Calculated properties

Zr5Ge3 (P63/mcm), Sb substituting for Ge, substitution level 1/12
functional: BEEF-vdW
density of electronic states g(E) within roughly 0.4 eV on either side of the Fermi level: 0.588 states/eV per atom